Crystal & Symmetry & System & Functional & Volumetric strain [%] \\
\hline
Li2TaNbO6 & R3 & at 2.5 GPa & PBE & -3.037 \\
I7SeTa3 & P63mc & at a pressure of 4 GPa & PBE+D3(BJ) & -9.030 \\
GeSi3 & P3m1 & at 8 GPa & PBEsol & -7.403 \\
MgZnSe2 & R3m & at 3 GPa & PBEsol & -4.756 \\
1T-titanium(IV) selenide & P-3m1 & at a pressure of 1 GPa & PBE+D3(BJ) & -2.105 \\
LiLaTi2O6 & I-42m & at 6 GPa & r2SCAN & -3.233 \\
SrAl2TiO6 & R32 & at 6 GPa & r2SCAN & -3.197 \\
AlGaIn2O6 & R3 & at a pressure of 9 GPa & PBEsol & -4.619 \\
MoO6W & P4/mmm & at a pressure of 7.5 GPa & r2SCAN & -2.861 \\
hexagonal rhenium diboride & - & at a pressure of 3 GPa & r2SCAN & -0.836 \\
MgTiO3 & P4mm & at 5 GPa & LDA & -5.426 \\
MgAl2SnO6 & R32 & at 4 GPa & r2SCAN & -1.974 \\
Al3Pt2 & P-3m1 & at a pressure of 8 GPa & PBE & -4.582 \\
TiCoCu2 & P4mm & at 3 GPa & PBEsol & -1.644 \\
ClINi & R3m & at a pressure of 1 GPa & PBE+D3(BJ) & -3.551 \\
thallium bismuth disulfide & R-3m & at a pressure of 1 GPa & r2SCAN & -2.065 \\
Co3Fe4 & R3 & at a pressure of 2.5 GPa & PBE & -1.303 \\
AlGa3 & I4/mmm & at a pressure of 4 GPa & PBE & -5.942 \\
magnesium tin nitride & P3m1 & at a pressure of 20 GPa & PBEsol & -11.72 \\
IrNiRu2Si8 & R3m & at a pressure of 15 GPa & PBE & -7.668 \\
Al2GeO6Zn & P-6m2 & at a pressure of 3 GPa & r2SCAN+D3(BJ) & -2.288 \\
Ba2InNbO6 & P4/mmm & at a pressure of 4.5 GPa & r2SCAN & -2.791 \\
Fe2LiO4Sc & P4/mmm & at a pressure of 2 GPa & PBE & -2.009 \\
CuIn2 & P-3m1 & at a pressure of 1 GPa & PBEsol & -1.545 \\